Simulation summary

Zn2Hg2SeTe2S (P1) by SevenNet-l3i5+D3(BJ) (machine-learned potential) → energy relative to the composition-weighted average of Zn4SeTe2S and Hg4SeTe2S in their Cm forms 7.018 meV atom⁻¹
Mo2CoB2, (100)-oriented film, thickness ≈ 11 Å, Fe substituted for the outermost Co by GGA-PBEsol → density of states within about 0.2 eV of the Fermi energy 0.652 states/eV per atom, spin polarization near the Fermi level -6.59 %, maximum local spin moment 2.294 μB